Calculated properties

vacancy-compensated Mg-doped wurtzite Al0.67Sc0.33N (Mg on 12.5% of cation sites, vacancies on 4.17% of N sites), single-domain, fully relaxed Al26Sc16Mg6N46 supercell, one special quasi-random structure | LDA (remark: the same calculation in r2SCAN+rVV10 missed its lab check) | d33: 72.4 pm/V | d31: -24.1 pm/V | d15: -2.4 pm/V | effective piezoelectric coefficient d33,f of a clamped film along c: 25.79 pm/V
wurtzite-structure GaN with 16.7% of its cation sites occupied by Lu, single-domain, fully relaxed Ga40Lu8N48 supercell, one special quasi-random structure | LDA (remark: the same calculation in r2SCAN+rVV10 missed its lab check) | d33: 6.7 pm/V | d31: -3.0 pm/V | d15: -3.9 pm/V | effective piezoelectric coefficient d33,f of a clamped film along c: 4.28 pm/V
O-doped wurtzite AlN with O on 12.5% of anion sites and charge-compensating vacancies on 4.17% of cation sites, Al46N42O6 supercell, zero stress, monodomain | r2SCAN (remark: the same calculation in r2SCAN+rVV10 missed its lab check) | d33: 5.4 pm/V | d31: -2.5 pm/V | d15: -2.7 pm/V | effective piezoelectric coefficient d33,f of a clamped film along c: 4.01 pm/V
Pca2₁ Hf0.5Zr0.5O2 with 18.8% Bi on cation sites, compensated by vacancies on 4.69% of O sites, mechanically free, single Hf13Zr13Bi6O61 SQS, monodomain, long axis as 1, polarization as 3, sign of P taken from the fluorite reference | r²SCAN+rVV10 (remark: not checked against measurements; uncertain, as one strain is very soft) | d33: 2.6 pm/V | d31: 1.0 pm/V | d32: -7.5 pm/V | d15: -0.2 pm/V | d24: 9.9 pm/V
wurtzite AlN alloyed with Mg and Ge at 16.7% and 16.7% of the cation sites, respectively, single-domain, fully relaxed Al32Mg8Ge8N48 supercell, one special quasi-random structure | LDA (remark: the same calculation in r2SCAN+rVV10 missed its lab check) | d33: 6.0 pm/V | d31: -2.6 pm/V | d15: -3.7 pm/V | effective piezoelectric coefficient d33,f of a clamped film along c: 4.36 pm/V
Pca2₁ Hf0.75Zr0.25O2 with 6.25% La on cation sites, compensated by vacancies on 1.56% of O sites, mechanically free, single Hf23Zr7La2O63 SQS, monodomain, long axis as 1, polarization as 3, sign of P taken from the fluorite reference | PBEsol (remark: not checked against measurements) | d33: -2.4 pm/V | d31: -2.5 pm/V | d32: -2.5 pm/V | d15: -3.5 pm/V | d24: 7.9 pm/V | effective piezoelectric coefficient d33,f of a clamped film along c: -4.05 pm/V
wurtzite AlN alloyed with B and Y at 16.7% and 16.7% of the cation sites, respectively, single-domain, fully relaxed Al32B8Y8N48 supercell, one special quasi-random structure | r²SCAN+rVV10 (remark: this method missed its lab check) | d33: 9.7 pm/V | d31: -4.3 pm/V | d15: -3.9 pm/V | effective piezoelectric coefficient d33,f of a clamped film along c: 6.33 pm/V
polar orthorhombic (Pca21) Hf0.5Zr0.5O2 with Gd on 6.25% of the cation sites, Sc on 6.25% of the cation sites and compensating vacancies on 3.12% of the O sites, stress-free, one quasi-random Hf14Zr14Gd2Sc2O62 cell, single domain, axis 1 the long one and 3 along the polarization as counted from fluorite | LDA (remark: not checked against measurements; the polar phase is strongly distorted; functionals disagree widely) | d33: 1.5 pm/V | effective piezoelectric coefficient d33,f of a clamped film along c: 2.29 pm/V
yttrium-doped wurtzite Zn0.67Mg0.33O (4.17% of the cation sites) with 2.08% compensating cation vacancies, single-domain, fully relaxed Zn29Mg16Y2O48 supercell, one special quasi-random structure | r2SCAN (remark: the same calculation in r2SCAN+rVV10 missed its lab check) | d33: 19.2 pm/V | d31: -7.9 pm/V | d15: -8.9 pm/V | effective piezoelectric coefficient d33,f of a clamped film along c: 9.79 pm/V
wurtzite Zn0.67Mg0.33O with uncompensated vacancies on 4.17% of the O sites, stress-free, one quasi-random Zn32Mg16O46 cell, single domain | HSE06 (remark: the same calculation in r2SCAN+rVV10 missed its lab check) | d33: 12.1 pm/V | d31: -5.2 pm/V | d15: -7.2 pm/V | effective piezoelectric coefficient d33,f of a clamped film along c: 6.88 pm/V
polar orthorhombic (Pca21) HfO2 with Ga on 12.5% of the cation sites and Nb on 12.5% of the cation sites, stress-free, one quasi-random Hf24Ga4Nb4O64 cell, single domain, axis 1 the long one and 3 along the polarization as counted from fluorite | PBEsol (remark: not checked against measurements; uncertain, as one strain is very soft; functionals disagree widely) | d33: -1.8 pm/V
Pca2₁ Hf0.5Zr0.5O2 with 12.5% Al on cation sites and 6.25% F on anion sites, mechanically free, single Hf14Zr14Al4O60F4 SQS, monodomain, long axis as 1, polarization as 3, sign of P taken from the fluorite reference | LDA (remark: not checked against measurements; a more distorted form of the stress-free polar phase is lower; uncertain, as one strain is very soft) | d33: -2.5 pm/V | d31: -4.2 pm/V | d32: -1.9 pm/V | d15: -6.6 pm/V | d24: 8.5 pm/V
wurtzite GaN alloyed with Sr and Si at 4.17% and 4.17% of the cation sites, respectively, single-domain, fully relaxed Ga44Sr2Si2N48 supercell, one special quasi-random structure | r2SCAN (remark: the same calculation in r2SCAN+rVV10 missed its lab check) | d33: 2.7 pm/V | d31: -1.4 pm/V | d15: -3.4 pm/V | effective piezoelectric coefficient d33,f of a clamped film along c: 1.92 pm/V
polar orthorhombic (Pca21) Hf0.5Zr0.5O2 with Se on 3.12% of the anion sites, mechanically free, single Hf16Zr16O62Se2 SQS, monodomain, long axis as 1, polarization as 3, sign of P taken from the fluorite reference | r2SCAN (remark: not checked against measurements) | d33: -2.5 pm/V | d31: -1.8 pm/V | d32: -4.5 pm/V | d15: -3.6 pm/V | d24: 9.4 pm/V | effective piezoelectric coefficient d33,f of a clamped film along c: -4.64 pm/V
polar orthorhombic ZrO2 (space group 29) with a cation-site C fraction of 3.12%, mechanically free, single Zr31CO64 SQS, monodomain, long axis as 1, polarization as 3, sign of P taken from the fluorite reference | r2SCAN (remark: not checked against measurements) | d33: -1.0 pm/V | d31: -3.8 pm/V | d32: -2.9 pm/V | d15: -3.7 pm/V | d24: 7.7 pm/V | effective piezoelectric coefficient d33,f of a clamped film along c: -3.01 pm/V
wurtzite AlN alloyed with B and Lu at 4.17% and 4.17% of the cation sites, respectively, single-domain, fully relaxed Al44B2Lu2N48 supercell, one special quasi-random structure | HSE06 (remark: the same calculation in r2SCAN+rVV10 missed its lab check) | d33: 5.8 pm/V | d31: -2.4 pm/V | d15: -2.6 pm/V | effective piezoelectric coefficient d33,f of a clamped film along c: 4.24 pm/V